With HSE06, we obtain for a near-interface Si dangling bond backed by three O, SiO2 on Si0.5Ge0.5(001) strained to Si (3.6 Å into the amorphous SiO2 from interface 2, total charge 0, reaction: Si• + H2O → Si-OH + H) (remark: one path at one site in one model; an end point may not be fully relaxed; the path dips below its start; the path dips below its end; not checked against measurements) an EFS − EIS of -0.27 eV.
With LAK on r2SCAN geometries, we obtain for a Ga atom (bonded to 5 O; 2.43 Å from the defect) at interstitial H (charge +1; as a hydroxyl; nearest metals Ga at 2.4 Å, Ga at 2.4 Å, Zn at 2.4 Å, Ga at 2.7 Å and Zn at 2.8 Å) in amorphous multicomponent oxide with In, Ga and Zn cations in a mole ratio of 1:2:1 (remark: such values missed their lab check; a learned potential made the glass) a quadrupole interaction constant C_Q of the ⁷¹Ga nucleus of 14.2 MHz.
With scalar-relativistic r2SCAN, we obtain for an isolated pair of neutral Fe and Ru atoms (lowest electronic state found, spin-unrestricted) a ⟨S^2⟩ at 2 Å separation of 12.08.
Calculations on the point defect C_i in monoclinic Ga2O3 (charge +3, spin 1/2, about Cs symmetry, nucleus: Ga with 4 O at 1.79 to 1.97 Å, 2.4 Å from the atom with the most spin, mean of 2 alike) with HSE06 (remark: this charge is never the stable one) yield a ⁶⁹Ga quadrupolar coupling constant CQ of 43.1 MHz, an asymmetry parameter of the electric-field-gradient (EFG) tensor of 0.42, a net spin within the atom's Voronoi cell of 0.011 electrons, a PAW-sphere s spin population of the atom of -0.003 electrons, an integrated p spin density inside the atomic PAW sphere of -0.003 electrons and an atomic d spin population ρd (PAW sphere) of 0.009 electrons.